HSE06 (relaxed in HSE06) gives O_i defect in amorphous In-Ga oxide, cation ratio In:Ga = 1:1 (at a site where it rests at charge 0 as a peroxide ion, with O bonded to Ga at 2.00 Å, In at 2.16 Å, and O bonded to In at 2.22 Å, In at 2.34 Å, In at 2.53 Å, Fermi level at the conduction band minimum, against ½O2) (remark: a learned potential made the glass; not checked against measurements, and a related check on crystals missed; one site in one model) a formation energy of the defect in the 0 charge state of 1.07 eV, a formation energy of the defect in the -1 charge state of 0.57 eV and a formation energy of the defect in the -2 charge state of -0.79 eV.
DD-PBE0 predicts that STHs (O-O peroxide defect, q = +2) in a-In-Zn-O (In/Zn = 1/2) (on atoms within a few Å of an O site at the top of the valence band, originally bonded to Zn at 1.91 Å, Zn at 2.00 Å, In at 2.11 Å, Zn at 2.40 Å, Fermi level at the conduction band minimum, against the perfect film) (remark: a learned potential made the glass; not checked against measurements, and a related check on crystals missed; one site in one model) has a formation energy of the defect in the +2 charge state of 3.07 eV.
HSE06 gives an O vacancy near the interface of HfO2/SiO2 on Si(001) (2.7 Å into the amorphous HfO2 from interface 2, the first interface of SiO2 with HfO2, at a site bonded to 3 Hf, Fermi level at the VBM of Si, against O2 molecules) (remark: one site in one model; a lower structure may be missing; not checked against measurements) a formation energy, charge state +2 of 5.15 eV.
rev-vdW-DF2 gives Al(Me-amd)(CH3) adsorbed on Ru(0001) (Me-amd: N,N'-dimethylacetamidinate) (remark: this method missed its lab check) a formation energy relative to Al(s), CH4(g), NH3(g) and H2(g) of 1.39 eV.
rev-vdW-DF2 gives CH3NHC on Ir(111) (remark: this method missed its lab check) an E_form (ref. CH4(g), NH3(g), H2(g)) of 1.15 eV.
HISS gives Cl on O's site in amorphous InGaZnO4 of low density (4.75 g/cm³) (at an O site originally bonded to Ga at 1.88 Å, In at 2.10 Å, In at 2.22 Å, Zn at 2.48 Å, Fermi level at the conduction band minimum, against ½Cl2 and ½O2) (remark: a learned potential made the glass; not checked against measurements; one site in one model; may include the glass's own relaxation) a formation energy of the defect in the +1 charge state of 2.27 eV.
r2SCAN gives F on O's site in amorphous In-Ga-Zn oxide (In:Ga:Zn = 4:2:3) (at an O site originally bonded to Zn at 1.94 Å, In at 2.12 Å, In at 2.24 Å, In at 2.28 Å, Fermi level at the conduction band minimum, against ½F2 and ½O2) (remark: a learned potential made the glass; not checked against measurements; one site in one model) a formation energy of the defect in the +1 charge state of -1.26 eV.
optB88-vdW//rev-vdW-DF2 gives adsorbed SiClI on the Si termination of C49-TiSi2(021) (indexed with a < c < b) (remark: the same calculation in rev-vdW-DF2 missed its lab check) a formation energy referenced to gas-phase HCl, SiH4, HI and H2 of -2.38 eV.